## BaSrSiS4 (P21/m)
r2SCAN results
net magnetic moment μ: 0.0 Bohr magnetons per atom

## CdAs2 (I4122), (411) surface
r2SCAN results
E_surf: 0.6 J/m2

## CaCO3 (P-1)
HSE06 results
calculated smallest direct gap: 7.08 eV
density: 2.71 g cm⁻³
energy relative to the most stable decomposition products: 13 meV per atom
experimental value: CaCO3 (trigonal (marble), R-3c): density 2.71 g/cm³

## Hf3InN(023) (Cmcm)
r2SCAN results
E_surf: 1.9 J/m2

## barium ditelluride (I4/mcm)
HSE06 results
calculated bandgap: 1.1 eV

## LaPr3Co8Sb8 (P4/mmm)
r2SCAN results
V/N: 20 A^3/atom

## Ti3Mo3B4 (Amm2)
r2SCAN results
bulk modulus K: 254 GPa

## beryllium(10-10) (P63/mmc)
r²SCAN+rVV10 results
E_surf: 2.1 J/m2
experimental value: Be (hcp, P63/mmc): mean surface energy 1 J/m²

## LiCu7 (Fm-3m)
r2SCAN results
density: 8.17 g cm⁻³
energy relative to the most stable decomposition products: 8 meV per atom
cohesive energy E_c: 3.61 eV/atom
density of states at the Fermi level: 0.29 per eV per atom

## InAl2P3 (Cc)
HSE06+D3 results
net magnetic moment μ: 0.0 Bohr magnetons per atom

## CaGaGe(10-13) (P63/mmc)
r2SCAN results
E_surf: 0.8 J/m2

## SrZr2O5 (Pnma)
HSE06 results
calculated smallest direct gap: 5.75 eV
calculated E_gap with SO coupling: 5.73 eV
density: 4.88 g cm⁻³
energy relative to the most stable decomposition products: 81 meV per atom

## Ca16Al24Cr3NbO64 (I-4)
r2SCAN results
net magnetic moment μ: 0.0 Bohr magnetons per atom

## Bi2Ge2Se5 (P-3m1)
r2SCAN results
bulk modulus K: 28 GPa

## Co4Ni(231) (I4/m)
r2SCAN results
E_surf: 2.6 J/m2

## NdZrIr (Pnma)
r2SCAN results
remark: 4f moments left out
net magnetic moment μ: 0.0 Bohr magnetons per atom

## PrNi (Cmcm)
r2SCAN results
current spin polarization P (majority minus minority): 0.00 %
smallest unscreened plasma frequency for any polarisation direction: 3.08 eV
highest Drude plasma frequency along any direction: 5.12 eV
ρλ product: 12.5 10⁻¹⁶ Ω m²
ρ_0λ along the optimal transport axis: 9.0 10⁻¹⁶ Ω m²
highest ρλ among the transport axes: 22.6 10⁻¹⁶ Ω m²

## Pb3SnTe4(100) (Pm-3m)
band alignment in G0W0 (on r²SCAN's bands) results
E_vac − E_VBM at the G0W0 level: 4.42 eV
electron affinity χ of the lowest-energy surface from G_0W_0: 4.00 eV

## V6GaBi (Pm-3)
r2SCAN results
V/N: 15 A^3/atom

## Ni2AlSi3 (P-4m2)
r2SCAN results
shear modulus: 86 GPa
E-modulus: 220 GPa

## ScCuGe (P63mc)
r2SCAN results
bulk modulus K: 112 GPa

## CaZn7O8 (P3m1)
r2SCAN results
net magnetic moment μ: 0.0 Bohr magnetons per atom

## TlMnTeO6 (P312)
r2SCAN results
bulk modulus K: 95 GPa

## Ca7Ru16VO48(0001) (P-31m)
r2SCAN results
E_surf: 0.8 J/m2

## Tl24MgZn7Cl40(101) (I-4m2)
r2SCAN results
E_surf: 0.2 J/m2

## Zr5ZnPb3 (P63/mcm)
r2SCAN results
density: 9.57 g cm⁻³
energy relative to the most stable decomposition products: -62 meV per atom
cohesive energy E_c: 4.70 eV/atom
density of states at the Fermi level: 0.62 per eV per atom

## Bi2TeS2 (R3m)
r²SCAN+D4 results
density: 6.97 g cm⁻³
energy relative to the most stable decomposition products: 21 meV per atom

## SrTeS3 (Pna21)
r²SCAN+rVV10 results
lowest hole effective mass in any crystal direction: 0.44 m_e
hole effective mass in the heaviest direction: 0.61 m_e
splitting between the spin-up and spin-down valence band maxima: 0.00 eV
energy separation between the highest and second-highest valence bands at the VBM k-point: 0.45 eV

## Ca2Rh4PtB4 (Fmmm)
r2SCAN results
net magnetic moment μ: 0.0 Bohr magnetons per atom

## Ni47RhGe16 (I4/mmm)
r2SCAN results
ΔE_f: -0.2 eV/atom

## Ca4Ta2O9 (P-3c1), (0001) surface
G0W0@r²SCAN, with the vacuum from r²SCAN results
E_vac − E_VBM at the G0W0 level: 5.23 eV
G0W0 electron affinity: -1.81 eV

## hR24-tungsten triboride (R-3m), isolated Sb impurity
r2SCAN results
solution energy of Sb on the W site: 6.17 eV
enthalpy of solution of Sb substituting for W at the solubility limit: 6.17 eV
misfit volume of substitutional antimony on the tungsten sublattice: 6.6 Å3